Task: estimate the PW6B95-D3(BJ)//ωB97X-D3(BJ) result for the gas-phase oxidative addition MoHCp(CO)2 + SiH2Cl2 → MoH(SiH2Cl)CpCl(CO)2 (remark: the same calculation in ωB97M-V missed its lab check on activation energies).
Answer: singlet TS enthalpy relative to isolated reactants (T = 298 K) -56.0 kJ/mol